Simulation summary

[r2SCAN+rVV10] bare (010)-oriented β-Ga2O3 surface, Hf atom (in Cl3Hf; bonded to 3 Cl, and to 3 O of the surface) of reacted HfCl4 (split into Cl3Hf (on Ga and O) and Cl (on Ga)), surface coverage 0.73 nm⁻² (remark: the surface is metastable, as it has a lower form; other products may be lower): shortest bond length Hf-Cl = 2.36 Å, longest bond length Hf-Cl = 2.65 Å, shortest bond length Hf-O (to the surface) = 1.94 Å, longest bond length Hf-O (to the surface) = 2.19 Å, height above the adsorbate-free surface's top heavy atom = 1.5 Å